Calculated properties

We ran r2SCAN+rVV10 on one HCl molecule in hydrogenated amorphous silicon carbonitride (a-SiCN:H, 39 at.% H, Si₃₆N₂₂C₂₈H₅₄ cell) (at one cell's bottleneck, in a ring of 9 Si, 6 C and 3 N atoms, centred 2.03 Å from the nearest atom of the undisturbed glass, closest contact H to C 1.95 Å, at the transition state) (remark: the glass is a bond-switching model; for the intact gas, which may also react with the glass; the top is approximate, as no saddle converged) and found that its total Bader charge of the molecule is -0.10 e, its molecular bond distance d_mol is 1.336 angstrom, its largest shift in position of a host atom is 0.30 angstrom and its energy cost of deforming the glass is 0.31 eV.
When one CO molecule in non-crystalline SiO₂ (solute at rest in its lowest-energy site in one amorphous cell, centred 3.05 Å from the nearest atom of the solute-free host, minimum solute–host separation r(C–O) = 2.99 Å) is calculated with r2SCAN+rVV10 (remark: a learned potential made the glass), the total Bader charge of the molecule is -0.01 e, the molecular bond distance d_mol is 1.138 angstrom, the largest shift in position of a host atom is 0.09 angstrom and the energy cost of deforming the glass is 0.01 eV.
We ran r2SCAN+rVV10 on one Cl2 molecule in organosilicate glass (SiCOH) with CH3/Si = 2/3 (Si₂₇C₁₈O₄₅H₅₄ model) (solute at rest in its lowest-energy site in one amorphous cell, centred 2.87 Å from the nearest atom of the solute-free host, minimum solute–host separation r(Cl–O) = 2.72 Å) (remark: the glass is a bond-switching model; for the intact gas, which may also react with the glass) and found that its total Bader charge of the molecule is -0.03 e, its molecular bond distance d_mol is 1.999 angstrom, its largest shift in position of a host atom is 0.35 angstrom and its energy cost of deforming the glass is 0.03 eV.
We ran r2SCAN+rVV10 on one NH3 molecule in amorphous organosilicate dielectric (SiCOH) containing one -CH3 group per silicon atom (simulated as Si₂₂C₂₂O₃₃H₆₆) (transition state with a closest contact of 1.97 Å between two H atoms, at the bottleneck of one cell, centered 1.61 Å from the nearest atom of the glass before insertion) (remark: the glass is a bond-switching model; one of the path's saddles is unconfirmed, so the barrier may be too low; a lower path may be missing; the top is approximate, as no saddle converged) and found that its total Bader charge of the molecule is -0.01 e, its longest molecular bond length is 1.020 angstrom, its largest shift in position of a host atom is 0.89 angstrom and its energy cost of deforming the glass is 0.22 eV.
When one CH4 molecule in a-SiC:H with 42 at.% H (modeled as Si₄₀C₄₄H₆₀) (at one cell's bottleneck, in a ring of 10 Si and 10 C atoms, centred 1.29 Å from the nearest atom of the undisturbed glass, closest contact H to H 1.69 Å, at the transition state) is calculated with r2SCAN+rVV10 (remark: the glass is a bond-switching model), the total Bader charge of the molecule is -0.02 e, the longest molecular bond length is 1.090 angstrom, the largest shift in position of a host atom is 1.49 angstrom and the energy cost of deforming the glass is 1.27 eV.
When one HCl molecule in OSG network (SiCOH) of composition Si₃₂C₁₆O₄₈H₃₂ whose bridging units are 25% CH₂ (saddle point at the diffusion bottleneck in one simulation cell, ring of 9 Si + 3 C + 6 O, center 0.81 Å from the nearest unperturbed host atom, closest contact d(H–O) = 1.61 Å) is calculated with r2SCAN+rVV10 (remark: the glass is a bond-switching model; the top is approximate, as no saddle converged), the total Bader charge of the molecule is -0.02 e, the molecular bond distance d_mol is 1.314 angstrom, the largest shift in position of a host atom is 1.98 angstrom and the energy cost of deforming the glass is 0.75 eV.
When one HF molecule in a-C:H (36 at.% H, C₉₆H₅₄) (at one cell's bottleneck, in a ring of 24 C atoms, centred 1.69 Å from the nearest atom of the undisturbed glass, closest contact H to C 1.76 Å, at the transition state) is calculated with r2SCAN+rVV10 (remark: the glass is a bond-switching model), the total Bader charge of the molecule is -0.10 e, the molecular bond distance d_mol is 0.963 angstrom, the largest shift in position of a host atom is 0.39 angstrom and the energy cost of deforming the glass is 0.17 eV.
We ran r2SCAN+rVV10 on one CO2 molecule in amorphous carbon-doped silicon oxide (SiCOH) with a methyl/Si molar ratio of one third (represented by Si₃₀C₁₀O₅₅H₃₀) (at one cell's bottleneck, in a ring of 11 Si and 11 O atoms, centred 2.1 Å from the nearest atom of the undisturbed glass, closest contact O to H 2.34 Å, at the transition state) (remark: the glass is a bond-switching model) and found that its total Bader charge of the molecule is -0.03 e, its longest molecular bond length is 1.170 angstrom, its largest shift in position of a host atom is 0.58 angstrom and its energy cost of deforming the glass is 0.31 eV.
When one CO2 molecule in non-crystalline Si₄O₅N₂ (saddle point at the diffusion bottleneck in one simulation cell, ring of 8 Si + 3 N + 5 O, center 1.88 Å from the nearest unperturbed host atom, closest contact d(C–O) = 2.39 Å) is calculated with r2SCAN+rVV10 (remark: a learned potential made the glass; for the intact gas, which may also react with the glass), the total Bader charge of the molecule is -0.06 e, the longest molecular bond length is 1.172 angstrom, the largest shift in position of a host atom is 0.53 angstrom and the energy cost of deforming the glass is 0.51 eV.
We ran r2SCAN+rVV10 on one HCl molecule in amorphous Si₂₈B₆P₄O₇₅ (BPSG, 3 B : 2 P : 14 Si) (solute at rest in its lowest-energy site in one amorphous cell, centred 2.84 Å from the nearest atom of the solute-free host, minimum solute–host separation r(H–O) = 1.65 Å) (remark: the glass is a bond-switching model; for the intact gas, which may also react with the glass) and found that its total Bader charge of the molecule is -0.04 e, its molecular bond distance d_mol is 1.326 angstrom, its largest shift in position of a host atom is 0.15 angstrom and its energy cost of deforming the glass is 0.06 eV.
We ran r2SCAN+rVV10 on one triplet O2 molecule in hydrogen-free a-SiOC containing 9 at.% carbon (Si₄₂C₁₀O₆₄ cell) (most stable site in a single supercell, center 3.04 Å from the nearest unperturbed host atom, shortest guest–host distance d(O–O) = 3.04 Å, static) (remark: the glass is a bond-switching model; the search can miss sites where the gas takes an electron or reacts) and found that its total Bader charge of the molecule is -0.01 e, its spin moment on the molecule normalized to the free-molecule value is 0.99, its molecular bond distance d_mol is 1.224 angstrom, its largest shift in position of a host atom is 0.03 angstrom and its energy cost of deforming the glass is 0.00 eV.
When one N2 molecule in non-crystalline SiO₂ with 1 mol of OH per 6 mol of Si (simulation cell Si₃₆O₇₅H₆) (solute at rest in its lowest-energy site in one amorphous cell, centred 3.08 Å from the nearest atom of the solute-free host, minimum solute–host separation r(N–H) = 2.91 Å) is calculated with r2SCAN+rVV10 (remark: the glass is a bond-switching model), the total Bader charge of the molecule is -0.01 e, the molecular bond distance d_mol is 1.113 angstrom, the largest shift in position of a host atom is 0.07 angstrom and the energy cost of deforming the glass is 0.01 eV.
We ran r2SCAN+rVV10 on one CH4 molecule in amorphous hydrogenated silicon nitride (SiN:H) with 20 atomic percent hydrogen (simulation cell Si₄₄N₆₂H₂₆) (at one cell's bottleneck, in a ring of 9 Si and 9 N atoms, centred 1.23 Å from the nearest atom of the undisturbed glass, closest contact H to H 1.59 Å, at the transition state) (remark: the glass is a bond-switching model) and found that its total Bader charge of the molecule is -0.04 e, its longest molecular bond length is 1.090 angstrom, its largest shift in position of a host atom is 1.02 angstrom and its energy cost of deforming the glass is 1.11 eV.
When one N2 molecule in phosphosilicate glass with one P to eight Si (modelled as Si32P4O74) (at one cell's bottleneck, in a ring of 9 Si and 9 O atoms, centred 1.45 Å from the nearest atom of the undisturbed glass, closest contact N to O 2.60 Å, at the transition state) is calculated with r2SCAN+rVV10 (remark: the glass is a bond-switching model), the total Bader charge of the molecule is -0.03 e, the molecular bond distance d_mol is 1.111 angstrom, the largest shift in position of a host atom is 1.77 angstrom and the energy cost of deforming the glass is 0.62 eV.
When one N2 molecule in fluorosilicate glass (SiOF) with 7% F (modelled as Si36F8O68) (at one cell's bottleneck, in a ring of 9 Si and 9 O atoms, centred 1.68 Å from the nearest atom of the undisturbed glass, closest contact N to F 2.48 Å, at the transition state) is calculated with r2SCAN+rVV10 (remark: the glass is a bond-switching model), the total Bader charge of the molecule is -0.02 e, the molecular bond distance d_mol is 1.112 angstrom, the largest shift in position of a host atom is 0.91 angstrom and the energy cost of deforming the glass is 0.63 eV.